{"compound": "Co native oxide surface model: wurtzite CoO(0001), 5.7 OH/nm², all bridging", "system": "reaction Mo(CO)6 → Mo(CO)5* + CO, surface cell area 1.40 nm², p = 10 Pa", "method": "transition-state theory on optB88-vdW//r2SCAN+rVV10", "remark": "r2SCAN+rVV10 missed its lab check on sticking probabilities; this method nearly closes the oxide's gap", "log10 of the net turnover frequency in s⁻¹ at 150 °C, neglecting competing reactions": -3.7, "log10 of the net turnover frequency in s⁻¹ at 250 °C, neglecting competing reactions": -3.2, "log10 of the net turnover frequency in s⁻¹ at 350 °C, neglecting competing reactions": -2.8, "log10 of the net turnover frequency in s⁻¹ at 450 °C, neglecting competing reactions": -2.5}
{"compound": "anatase-type TiO₂–ZrO₂ superlattice with (001) stacking", "system": "3 and 1 cation planes in turn, stress-free, space group C2, the ideal anatase cell's axes a ≤ b", "method": "PBEsol on r2SCAN+rVV10 geometries", "remark": "this method missed its lab check; its symmetry isn't settled", "electronic dielectric constant along a": 6.14, "electronic dielectric constant ε∞ along b": 6.14, "ε∞ (E ∥ c)": 5.57}
{"compound": "glassy InGaZnO₄", "system": "O atom (neighbours Zn at 1.90 Å (which has 4 O), Zn at 1.97 Å (5 O), In at 2.11 Å (6 O), Zn at 2.26 Å (5 O)), pristine structure from quench run 3, 1 eV line broadening, absolute energy scale set by the measured peak of ZnO", "method": "r2SCAN with a full core hole", "remark": "such values missed their lab check; a learned potential made the glass", "O K-edge onset energy (σ = 0.25 Mb) [eV]": 531.81, "intensity-weighted mean energy of the O K-edge absorption (528–548 eV) [eV]": 538.37, "oxygen K-edge absorption peak energy (1st of 2 peaks) [eV]": 533.7, "energy of the 2nd of 2 maxima in the oxygen K-edge X-ray absorption spectrum [eV]": 537.4}
{"compound": "amorphous Ga-Zn oxide (Ga:Zn = 2:1)", "system": "Zn atom (neighbours O at 1.92, 1.95 and 2.03 Å; nearest metal Zn at 2.98 Å; 1.91 Å from the defect) at an O vacancy (charge +1; the missing O was bonded to 2 Ga and 1 Zn; nearest metals Zn at 1.9 Å, Ga at 1.9 Å, Ga at 2.5 Å, Ga at 3.1 Å and Ga at 3.2 Å)", "method": "LAK on r2SCAN geometries", "remark": "not checked against measurements; a learned potential made the glass; the isotropic part lacks core polarization; this form is never the stable one in HSE06", "isotropic HFCC of ⁶⁷Zn [MHz]": 117, "smallest-magnitude principal value of the ⁶⁷Zn hyperfine tensor [MHz]": 108, "principal value of A(⁶⁷Zn) with the second-largest magnitude [MHz]": 112, "largest-magnitude ⁶⁷Zn A-tensor principal component [MHz]": 130}
{"compound": "AlBrI₃ adsorbed on the Al-terminated Al₃Ti(110) surface", "method": "rev-vdW-DF2", "net charge of the adsorbed species by Bader analysis [e]": -0.75, "adsorption-induced work function shift Δφ for a surface area of 1.4 nm² per adsorbate [eV]": 0.63, "wavenumber of the stiffest harmonic adsorbate mode [cm-1]": 421}
{"compound": "Σ3 (111)[1-10] symmetric tilt grain boundary in rock-salt HfN", "method": "r2SCAN", "remark": "not checked against measurements", "γGB [J/m2]": -0.118, "ΔV/A [angstrom]": 0.10}
{"compound": "the reaction CH3Cl* → CH3* + Cl* on Si-terminated PtSi(011) (axes b < a < c)", "method": "rev-vdW-DF2", "remark": "this method missed its lab check", "barrier height from the adsorbed reactant to the transition state [eV]": 0.51, "transition-state energy relative to the gas-phase reactant [eV]": 0.18}
{"compound": "a-SiO₂ surface model carrying 1.4 free OH per square nanometre", "system": "one impact of a neutral 25 eV Ar atom, incident along the normal, on a line that passes 0.34 Å from O 0.6 Å below the top and 1.46 Å from Si 1.2 Å below the top, slab at 0 K, at the moment of the greatest force on the projectile", "method": "r2SCAN", "remark": "not checked against measurements; one trajectory, not a mean; a learned potential made the glass", "potential energy with respect to the substrate at rest and the projectile at infinite separation [eV]": 8.94}
{"compound": "dissociation of SbH₂(SiH₃) into SbH(SiH₃) and H in the gas phase", "method": "CCSD(T)//ωB97X-D3(BJ)", "remark": "not checked against measurements", "dissociation energy at 0 K [eV]": 2.76}
{"compound": "the reaction Ti(CH3)Cl3* + AlH2* → Ti(CH3)Cl2* + AlH2Cl* on Al-terminated γ-TiAl(110)", "method": "harmonic transition-state theory on rev-vdW-DF2", "remark": "this method missed its lab check on barriers; a bond is so stretched that an adsorbate may be little more than its pieces", "lg(k_rev/s⁻¹) at 300 °C, site-normalised, unit coverages": 9.1}
{"compound": "the transition state of the gas-phase reaction C6H5NH2 + SiF(OSiH3)3 → HF + Si(OSiH3)3(NHC6H5)", "system": "singlet path; second reactant: a molecular model of a fluoride; surface modeled: silica", "method": "ωB97X-D3(BJ)", "r(H–N) for the bond being broken [angstrom]": 1.07, "breaking-bond H-N MBO": 0.78, "r(Si–F) for the bond being broken [angstrom]": 2.40, "breaking-bond Si-F MBO": 0.23, "r_H–F (forming bond) [angstrom]": 1.51, "MBO of the forming H–F bond": 0.19}
{"compound": "aqueous conversion of [TeF(OH)3(H2O)] (distorted square pyramidal, singlet) to [TeF(OH)3] (seesaw, singlet)", "system": "atom balance closed with H2O(liq)", "method": "LC-ωPBE-D3(BJ)/SMD//B3LYP-D4 with no outer waters", "remark": "not checked against measurements", "standard Gibbs energy change (ΔG°, 25 °C) [kJ/mol]": -15.5}
{"compound": "gas-phase dissociation SnCl2(NHMe2) → SnCl2 + HNMe2", "method": "r2SCAN-D4//ωB97X-D3(BJ)", "remark": "not checked against measurements", "dissociation energy at 0 K [eV]": 1.18}
{"compound": "SiC (silicon carbide)", "space_group": "P6₃mc", "system": "recoiling Si atom, single 67.5 eV recoil event, 4H structure, one of the nonequivalent lattice sites, 4-fold coordinated by C, 192-atom simulation cell, T = 0 K, initial velocity along [0.71 0.07 -0.78 1] at 22° to a nearest-neighbor direction, aimed 0.7 Å wide of the C atom 1.8 Å ahead", "method": "PBEsol on r2SCAN geometries", "remark": "not checked against measurements", "maximum potential energy along the trajectory relative to the perfect crystal [eV]": 48.15}
{"compound": "B-tantalum pentoxide", "system": "interstitial Fe", "method": "r2SCAN with HSE06 band edges", "remark": "a lower state may be missing; such peaks were too low in GaN", "Eem (radiative h⁺ capture, initial charge +2) [eV]": 1.65}
{"compound": "alpha-gallium oxide", "system": "C-for-O substitution, optimal growth conditions for doping, C at 0 eV and O at -3.34 eV on a chemical-potential scale where the pure elements are 0", "method": "r2SCAN with HSE06 band edges", "remark": "an unsure finite-size correction; not checked against measurements", "defect formation energy of the +4 charge state for EF at the valence band edge [eV]": -5.91}
{"compound": "the first intermediate in the aqueous cleavage of the Si-N bond of Si(NH2)2F-NHSiH3 (a cluster model of silicon nitride) by HO2⁻ (keeping its O-O bond)", "system": "3 further explicit waters, etchant at 1 mol/L, associative path; at this point: adduct", "method": "B3LYP-D4/C-PCM", "r(Si–N_leaving) [angstrom]": 1.752, "new Si–O bond length [angstrom]": 1.839, "angle subtended at the central atom by the added group and the leaving group [deg]": 86}
{"compound": "bare Rh(111)", "system": "O atom (bonded to O, and to Rh of the surface; one of 2 alike) of intact adsorbed O3, coverage 1.01 per nm²", "method": "RPBE ΔSCF on r2SCAN+rVV10 geometries", "remark": "at best metastable, as a reacted form is lower", "O 1s BE (vs. EF, one-point calibration to experiment) [eV]": 530.47}
{"compound": "reaction (Cp)* → CHCHCHCHCH* on Al-terminated θ-CuAl2(001)", "method": "rev-vdW-DF2", "C–C separation in the transition state of the bond undergoing scission [angstrom]": 2.34, "magnitude of the TS imaginary frequency with the slab atoms held fixed [cm-1]": 359, "transition-state net Bader charge of the adsorbate [e]": -2.22, "zero-point energy correction to the forward activation energy [eV]": -0.13}
{"compound": "one Ta atom on unsupported monolayer h-BN with one missing B atom", "system": "adsorption geometry, 71-atom sheet under periodic boundary conditions", "method": "HSE06+rVV10 on r2SCAN+rVV10 geometries", "top filled electronic level, measured from the vacuum level on the side where the atom sits [eV]": -3.85, "lowest unoccupied level relative to vacuum on the atom side [eV]": -2.17}
{"compound": "Ta (tantalum)", "space_group": "Im3̄m", "system": "jump of one solute Co atom into a neighboring Ta vacancy, d = 2.86 Å, Δ(x, y, z) = (0.5, 0.5, 0.5) in fractional coordinates", "method": "PBEsol + a wind-force scattering model", "remark": "the same calculation in r2SCAN missed its lab check; its sign is often wrong in transition metals", "electromigration wind-force coefficient K, Z*_wind × ρ, with j parallel to the jump vector (negative = force in the direction of electron flow) [micro-ohm cm]": 72}
{"compound": "glassy In₂O₃", "system": "In atom (bonded to 6 O; 3.89 Å from the defect) at interstitial H (charge -1; as a hydroxyl; nearest metals In at 2.9 Å, In at 2.9 Å, In at 2.9 Å, In at 3.0 Å and In at 3.0 Å)", "method": "r2SCAN", "remark": "not checked against measurements; a learned potential made the glass; it may ionize in a larger cell; metals trap two of the electrons, and in HSE06 such forms are almost never as stable as charge +1; includes a lasting rearrangement of the glass; without the cell's charged background, about 0.2 eV higher per unit of positive charge; with the core hole its sign may differ", "initial-state In 1s core-level binding energy shift relative to the In average in the defect-free film [eV]": -0.17, "initial-state In 1s core-level shift (CLS) from the same atom's binding energy in the pristine structure [eV]": -0.27}
{"compound": "dissociation step *SiCl₃CH₃ → *CH₃ + *SiCl₃ on the (111) facet of Ir", "method": "rev-vdW-DF2", "remark": "this method missed its lab check; only an estimate, as no saddle converged", "barrier height from the adsorbed reactant to the transition state [eV]": 0.58, "transition-state energy relative to the gas-phase reactant [eV]": 0.07}
{"compound": "pristine p(2×2)-reconstructed Si(100) with buckled dimers", "system": "Cl atom (bonded to Si of the surface; one of 2 alike) of reacted GeCl4 (split into Cl2Ge (on Si) and 2 × Cl (on Si)), adsorbate coverage of 0.85 per nm²", "method": "r2SCAN ΔSCF on r2SCAN+rVV10 geometries", "remark": "not checked against measurements; other products may be lower", "ΔBE(Cl 2p3/2) vs. Cl bonded to Ge in GeCl₄(g) [eV]": -2.32, "initial-state contribution to the Cl 2p3/2 core-level shift relative to Cl bonded to Ge in gas-phase GeCl₄ [eV]": -0.44, "screening contribution to the Cl 2p3/2 binding energy shift with respect to Cl bound to Ge in gaseous GeCl₄ [eV]": -1.88}
{"compound": "BaAu₂In₂", "space_group": "Pnma", "system": "DFT-r2SCAN optimised structure, b0 < a0 < c0", "method": "LAK + Boltzmann transport with a constant relaxation time", "remark": "the same calculation in r2SCAN missed its lab check on Hall coefficients for a constant mean free path; so anisotropic that a polycrystal's value can lie far from the mean", "ordinary Hall effect (OHE) coefficient in a weak a-axis magnetic field at 295 K (negative for electrons) [×10⁻¹⁰ m³/C]": 3.53, "normal Hall coefficient at 295 K (low field along b, negative for n-type conduction) [×10⁻¹⁰ m³/C]": 8.86, "ordinary Hall coefficient R0 in the low-field limit (T = 295 K, H ∥ c, negative for electrons) [×10⁻¹⁰ m³/C]": 4.24, "ordinary Hall effect (OHE) coefficient averaged over orientations at 295 K (weak field, negative for electrons) [×10⁻¹⁰ m³/C]": 5.54}
{"compound": "freestanding (110)-oriented rutile GeO₂ (P42/mnm) film 4 cation layers thick", "system": "(2×1) surface cell of 36 Å², 4 H₂O adsorbed per side", "method": "r2SCAN+rVV10", "remark": "not checked against measurements; some molecules are loosely bound and turn easily; sensitive to the arrangement of H", "abs. face-to-face vacuum-level offset [eV]": 0.01, "ionization energy shift with respect to the bare film (referenced to the bulk band edge, average of both faces) [eV]": -2.21}
{"compound": "gas-phase reaction OCHNCO → HCO + NCO", "method": "a collision-limit estimate on PBE0-D3(BJ) with Lindemann falloff", "remark": "not checked against measurements", "upper-limit log10 k (k in s⁻¹) at 300 °C with 100 Pa of N₂ as bath gas": -19.8}
{"compound": "wurtzite GaN", "space_group": "P63mc", "system": "In on Ga's site next to interstitial H, charge -1, Cs symmetry, local vibrational mode: the highest of 3, mainly a stretch of In-H", "method": "r2SCAN", "harmonic wavenumber [cm-1]": 1509, "harmonic frequency calculated in the 72-atom host supercell with one k-point [cm-1]": 1521, "harmonic frequency with the defect's H replaced by D [cm-1]": 1087}
{"compound": "gas-phase ion-pair formation e⁻ + Mo(cod)(CO)4 → Mo(cod)(CO)3⁻ + CO⁺ + e⁻", "system": "cod: 1,5-cyclooctadiene", "method": "PBE0-D3(BJ)//ωB97X-D3(BJ)", "remark": "not checked against measurements", "0 K thermochemical threshold energy [eV]": 14.17}
{"compound": "post-reaction complex of the ligand exchange SiBr₄ + Al(CH₃)₃ → SiBr₃CH₃ + Al(CH₃)₂Br in the gas phase", "system": "singlet state", "method": "r2SCAN-D4//ωB97X-D3(BJ)", "remark": "not checked against measurements", "ΔH_298 with respect to the isolated reactants [kJ/mol]": -140.7}
{"compound": "Ge (germanium)", "system": "Se on a lattice site, net spin moment: 0 μB for charge +2, 1 μB for charge +1", "method": "DD-r2SCAN", "total mass-weighted distortion ΔQ (+2/+1) [amu^½ Å]": 0.70, "largest atom displacement on changing charge state, +2/+1 [angstrom]": 0.02}
{"compound": "wurtzite Al₀.₇₅Sc₀.₂₅N doped with Ge (6.25% of cation sites), charge-compensated by cation vacancies (2.08% of cation sites)", "system": "zero stress, one Al₃₂Sc₁₂Ge₃N₄₈ special quasirandom structure (SQS), single-domain", "method": "r2SCAN+rVV10", "clamped-ion contribution to the piezoelectric constant e33 [C/m2]": -0.51, "internal-strain contribution to the piezoelectric constant e33 [C/m2]": 2.67, "C33 (clamped-ion) [GPa]": 394}